Calculated properties

crystal	symmetry	case	theory	remark	result
alpha-quartz SiO2	-	Cu interstitial defect (Cu(i)), net charge +1 e	r2SCAN meta-GGA	such values missed their lab check	O 1s binding energy shift relative to defect-free bulk in the initial-state approximation (single atom 3.4 Å from the defect centre) 0.85 eV; O 1s binding energy shift relative to defect-free bulk in the initial-state approximation (single atom 3.5 Å from the defect centre) 0.81 eV
monoclinic HfO2	P21/c	Hf-site Li (LiHf), net charge -1 e	r2SCAN meta-GGA	such values missed their lab check	O 1s binding energy shift relative to defect-free bulk in the initial-state approximation (single atom 1.9 Å from the defect centre) -0.85 eV; O 1s binding energy shift relative to defect-free bulk in the initial-state approximation (single atom 2.0 Å from the defect centre) -0.85 eV; O 1s binding energy shift relative to defect-free bulk in the initial-state approximation (single atom 2.1 Å from the defect centre) 1.47 eV; O 1s binding energy shift relative to defect-free bulk in the initial-state approximation (single atom 2.2 Å from the defect centre) -0.67 eV; O 1s binding energy shift relative to defect-free bulk in the initial-state approximation (single atom 2.3 Å from the defect centre) 1.92 eV; O 1s binding energy shift relative to defect-free bulk in the initial-state approximation (single atom 2.5 Å from the defect centre) -0.56 eV
C-type Sc2O3	-	O-site F (FO), net charge -1 e	r2SCAN meta-GGA	such values missed their lab check	initial-state O 1s core-level binding-energy shift relative to the perfect crystal (single atom 3.1 Å from the defect center, highest value among 3 inequivalent sites at that distance) -0.03 eV; O 1s binding energy shift from the defect-free crystal in the initial-state approximation, for one atom 3.5 Å from the defect centre (lower value of 2 site types at this distance) -0.26 eV; O 1s BE(defective) − BE(pristine), initial state only, single atom, higher-valued of 2 kinds of site at 3.5 Å from the defect centre -0.08 eV; O 1s binding energy shift relative to defect-free bulk in the initial-state approximation (single atom 4.3 Å from the defect centre) -0.36 eV
monoclinic ZrO2	P21/c	Zr-site Sn (SnZr), net charge -2 e	r2SCAN meta-GGA	such values missed their lab check	O 1s binding energy shift relative to defect-free bulk in the initial-state approximation (single atom 2.1 Å from the defect centre) -0.41 eV; O 1s binding energy shift relative to defect-free bulk in the initial-state approximation (single atom 2.2 Å from the defect centre) -0.57 eV; O 1s binding energy shift relative to defect-free bulk in the initial-state approximation (single atom 2.3 Å from the defect centre) -0.43 eV; average initial-state O 1s core-level shift (CLS, binding-energy scale) from pristine bulk for 2 atoms in the shell 2.5 Å from the defect center, lower in value of the shell's 2 environments -0.68 eV; O 1s BE(defective) − BE(pristine), initial state only, single atom, higher-valued of 2 kinds of site at 2.5 Å from the defect centre -0.51 eV; O 1s binding energy shift relative to defect-free bulk in the initial-state approximation (single atom 2.6 Å from the defect centre) -0.74 eV
sapphire (Al2O3)	-	Al-site Cd (CdAl), net charge -1 e	r2SCAN meta-GGA	such values missed their lab check	initial-state O 1s core-level shift (CLS) in binding energy vs. pristine bulk, mean over 3 atoms 2.1 Å from the defect centre -0.78 eV; initial-state O 1s core-level shift (CLS) in binding energy vs. pristine bulk, mean over 3 atoms 2.3 Å from the defect centre -0.96 eV; initial-state O 1s core-level shift (CLS) in binding energy vs. pristine bulk, mean over 2 atoms 3.2 Å from the defect centre -0.23 eV; O 1s binding energy shift relative to defect-free bulk in the initial-state approximation (single atom 4.2 Å from the defect centre) -0.60 eV
bixbyite In2O3	-	O-site Se (SeO), net charge 0 e	r2SCAN meta-GGA	such values missed their lab check	O 1s binding energy shift from the defect-free crystal in the initial-state approximation, for one atom 3.4 Å from the defect centre (lower value of 2 site types at this distance) -0.05 eV; O 1s BE(defective) − BE(pristine), initial state only, single atom, higher-valued of 2 kinds of site at 3.4 Å from the defect centre 0.06 eV; initial-state O 1s core-level shift (CLS) in binding energy vs. pristine bulk, mean over 2 atoms 3.6 Å from the defect centre 0.06 eV; O 1s binding energy shift relative to defect-free bulk in the initial-state approximation (single atom 4.3 Å from the defect centre) 0.27 eV; O 1s binding energy shift relative to defect-free bulk in the initial-state approximation (single atom 4.4 Å from the defect centre) 0.22 eV; O 1s binding energy shift relative to defect-free bulk in the initial-state approximation (single atom 4.5 Å from the defect centre) 0.25 eV
rutile SnO2	-	vacancy–F complex (VSn–FO), net charge -3 e	r2SCAN meta-GGA	such values missed their lab check	O 1s binding energy shift relative to defect-free bulk in the initial-state approximation (single atom 2.2 Å from the defect centre) -2.36 eV; initial-state O 1s core-level shift (CLS) in binding energy vs. pristine bulk, mean over 2 atoms 2.4 Å from the defect centre -2.35 eV; O 1s binding energy shift relative to defect-free bulk in the initial-state approximation (single atom 2.7 Å from the defect centre) -2.68 eV; initial-state O 1s core-level shift (CLS) in binding energy vs. pristine bulk, mean over 2 atoms 3.1 Å from the defect centre -0.81 eV; initial-state O 1s core-level shift (CLS) in binding energy vs. pristine bulk, mean over 2 atoms 3.2 Å from the defect centre -0.89 eV; O 1s binding energy shift relative to defect-free bulk in the initial-state approximation (single atom 3.3 Å from the defect centre) -2.70 eV
ordered Hf0.5Zr0.5O2	Pc	Hf-site Ge (GeHf), polar orthorhombic phase, alternating Hf/Zr (001) layers, charge state 0	r2SCAN meta-GGA	such values missed their lab check	O 1s binding energy shift relative to defect-free bulk in the initial-state approximation (single atom 3.6 Å from the defect centre) 0.02 eV; O 1s binding energy shift relative to defect-free bulk in the initial-state approximation (single atom 4.9 Å from the defect centre) -0.18 eV
wurtzite ZnO	P63mc	Al on Zn's site, charge +1	r2SCAN meta-GGA	such values missed their lab check	initial-state O 1s core-level shift (CLS) in binding energy vs. pristine bulk, mean over 4 atoms 1.8 Å from the defect centre 0.76 eV; O 1s binding energy shift relative to defect-free bulk in the initial-state approximation (single atom 3.2 Å from the defect centre) 0.40 eV
InGaZnO4	P2/m	antisite Zn on the In sublattice (ZnIn), q = -1 defect on the In lattice site with d(In–O) = 2.15–2.21 Å (×6), Ga/Zn row-ordered model	r2SCAN meta-GGA	such values missed their lab check	initial-state O 1s core-level shift (CLS) in binding energy vs. pristine bulk, mean over 2 atoms 2.1 Å from the defect centre -0.59 eV; initial-state O 1s core-level shift (CLS) in binding energy vs. pristine bulk, mean over 4 atoms 2.2 Å from the defect centre -0.60 eV; initial-state O 1s core-level shift (CLS) in binding energy vs. pristine bulk, mean over 2 atoms 3.3 Å from the defect centre -0.28 eV
tetragonal SrTiO3	I4/mcm	titanium–oxygen divacancy (VTi–VO), charge -2, on the O site with 2 Ti at 1.96 Å and 4 Sr at 2.67 to 2.85 Å	r2SCAN meta-GGA	such values missed their lab check	O 1s binding energy shift relative to defect-free bulk in the initial-state approximation (single atom 2.2 Å from the defect centre) -0.47 eV; initial-state O 1s core-level shift (CLS) in binding energy vs. pristine bulk, mean over 3 atoms 2.3 Å from the defect centre -0.49 eV; O 1s binding energy shift relative to defect-free bulk in the initial-state approximation (single atom 3.1 Å from the defect centre) -0.45 eV; O 1s binding energy shift from the defect-free crystal in the initial-state approximation, for one atom 3.2 Å from the defect centre (lower value of 2 site types at this distance) 0.03 eV; O 1s BE(defective) − BE(pristine), initial state only, single atom, higher-valued of 2 kinds of site at 3.2 Å from the defect centre 0.13 eV; O 1s binding energy shift relative to defect-free bulk in the initial-state approximation (single atom 3.3 Å from the defect centre) 0.16 eV
β-Ga2O3	C2/m	oxygen divacancy (VO–VO), charge state 0, at the O site coordinated by 3 Ga at 1.84–1.94 Å	r2SCAN meta-GGA	such values missed their lab check	initial-state O 1s core-level shift (CLS) in binding energy vs. pristine bulk, mean over 4 atoms 2.4 Å from the defect centre 0.04 eV; initial-state O 1s core-level shift (CLS) in binding energy vs. pristine bulk, mean over 4 atoms 3.8 Å from the defect centre 0.17 eV; initial-state O 1s core-level shift (CLS) in binding energy vs. pristine bulk, mean over 4 atoms 4.0 Å from the defect centre -0.24 eV; initial-state O 1s core-level shift (CLS) in binding energy vs. pristine bulk, mean over 2 atoms 4.2 Å from the defect centre 0.12 eV